Simulation summary

[r2SCAN+rVV10] cubic LuS(100) grown on cubic ZnS(100): minimum atom–atom distance between film and substrate = 2.68 angstrom, interface dipole potential step ΔV = -0.706 eV
[r2SCAN] Ta5Ti3C4 (space group P3m1), treated as non-magnetic: calculated density = 11.18 g/cm³, E_coh = 7.72 eV atom⁻¹, DOS(E_F) = 0.59 per eV per atom